DFT results

Formula & Case & Theory & Remark & Result \\
\hline
otherwise clean Ge(001)-(2×1) surface & reaction SH* → S* + H* (decomposition of an adsorbed fragment; the group's H moves to a surface Ge atom that is bonded to its site, and its S atom bonds to a surface Ge atom that is two bonds from its site) at neighbouring atoms of two dimers in one row (Ge-SH and Ge-H), surface supercell of 2.56 nm² & RPBE//r2SCAN+rVV10 & r2SCAN+rVV10 missed its lab check on barriers; a state with two lone dangling bonds may have a lower, spin-polarized form & activation energy 1.19 eV; E$_a$,rev 0.81 eV \\
hydroxylated α-cristobalite SiO$_2$(101) with 4.9 single silanols per nm² & reaction O-SiMe3* + OH → O-SiMe2(OH)* + Me (ligand's substitution by a radical; following O-H* + SiMe3(NMe2) → O-SiMe3* + HNMe2; the grafted Si is bonded to one O of the surface), surface supercell of 1.63 nm² & ωB97M-V//r2SCAN+rVV10 & not checked against measurements; a barrierless path may exist; other bonds change too & activation energy from an intermediate 1.24 eV \\
2×1-reconstructed Si(001) with rebonded SB steps, otherwise H-terminated & reaction SiH2CH3* + H* → SiH2* + CH4(g) (elimination from an adsorbed fragment; the group's CH3 leaves with the other site's H) at two neighbouring rebonded atoms at a step's foot (Si-SiH2CH3 and Si-H), surface supercell of 4.73 nm² & HSE06-D3(BJ)//r2SCAN+rVV10 & not checked against measurements & activation barrier relative to the start of the reaction pathway 2.89 eV \\